Calculated properties

Pt7SnSb2 (100) surface (space group #139), slab thickness = 5.9 Å | PBEsol | N(E) within ~0.2 eV of EF: 0.754 states/eV per atom
Ge3Si (space group P21/m), neutral Ge-on-Si antisite, 32-atom cell | HSEsol | theoretical maximum gap around the Fermi energy: 0.557 eV | theoretical HOMO-LUMO gap: 0.557 eV